DFT results

r2SCAN predicts that rhombohedral Ba₂Pd₆AlB in R3̄m has a unscreened plasma energy of free electrons of 3.27 eV, a least unscreened plasma energy over polarisations of 2.62 eV, a lowest plasmon of 11.06 eV, a sunlight absorbed by an opaque piece of 48 %, a daylight through a 10 nm film of 29 % and a width of hyperbolic range of 0.00 eV.
r2SCAN gives tetragonal Ca₂RhPt₃Al₄ in P4̄m2 a unscreened plasma energy of free electrons of 4.36 eV, a least unscreened plasma energy over polarisations of 3.84 eV, a lowest plasmon of 14.91 eV, a plasmonic quality −ε1/ε2 at 633 nm of 0.63, a sunlight absorbed by an opaque piece of 34 % and a daylight through a 10 nm film of 30 %.
r2SCAN predicts that trigonal Ba₂Zn₆In in P3̄m1 has a unscreened plasma energy of free electrons of 4.42 eV, a least unscreened plasma energy over polarisations of 4.05 eV, a lowest plasmon of 10.24 eV, a plasmonic quality −ε1/ε2 at 633 nm of 0.67, a sunlight absorbed by an opaque piece of 31 % and a daylight through a 10 nm film of 25 %.
r2SCAN predicts that TiCu2Zn in F-43m has a unscreened plasma energy of free electrons of 3.75 eV, a lowest plasmon of 14.16 eV, a sunlight absorbed by an opaque piece of 48 %, a daylight through a 10 nm film of 32 % and a mean interband ε2 from 800 to 2500 nm of 29.
r2SCAN gives orthorhombic Y₂NiGaGe₅ in Amm2 a unscreened plasma energy of free electrons of 4.24 eV, a least unscreened plasma energy over polarisations of 1.94 eV, a lowest plasmon of 15.76 eV, a plasmonic quality −ε1/ε2 at 633 nm of 0.00, a sunlight absorbed by an opaque piece of 41 % and a daylight through a 10 nm film of 25 %.
r2SCAN predicts that orthorhombic ZrPd₂Au in Pmmn has a unscreened plasma energy of free electrons of 4.59 eV, a least unscreened plasma energy over polarisations of 3.71 eV, a lowest plasmon of 12.20 eV, a sunlight absorbed by an opaque piece of 47 %, a daylight through a 10 nm film of 21 % and a width of hyperbolic range of 0.00 eV.
r2SCAN predicts that rhombohedral SrPtGe₂ in R3̄m has a unscreened plasma energy of free electrons of 4.61 eV, a least unscreened plasma energy over polarisations of 3.47 eV, a lowest plasmon of 14.06 eV, a plasmonic quality −ε1/ε2 at 633 nm of 0.09, a sunlight absorbed by an opaque piece of 50 % and a daylight through a 10 nm film of 39 %.
r2SCAN predicts that orthorhombic Ti₂AuGa₃ in Imm2 has a unscreened plasma energy of free electrons of 1.96 eV, a least unscreened plasma energy over polarisations of 1.62 eV, a lowest plasmon of 15.19 eV, a sunlight absorbed by an opaque piece of 46 %, a daylight through a 10 nm film of 24 % and a width of hyperbolic range of 0.00 eV.